DFT results

At the r²SCAN level, interstitial F in a stack of amorphous HfO2 between TiN(001) electrodes (9.1 Å from the electrode's outer plane at interface 2, in the amorphous HfO2, 8.6×10¹³ per cm²) (remark: one site in one model; the defect moves or rebonds away from this site; includes a wider rearrangement of the stack; only one void was searched; not checked against measurements) shows a formation energy at the electrode's Fermi level (against F2 molecules) of -4.54 eV.
At the HSE06 level, interstitial hydrogen in a monoclinic HfO$_2$(010) stack between Mo(110) electrodes (at a distance of 3.5 Å from the surface atomic plane of the electrode at interface 1, within monoclinic HfO$_2$, areal concentration 9.4×10¹³ cm⁻²) (remark: one site in one model; the defect moves or rebonds away from this site; only one void was searched; not checked against measurements) shows a formation energy at the electrode's Fermi level (against H2 molecules) of 0.41 eV.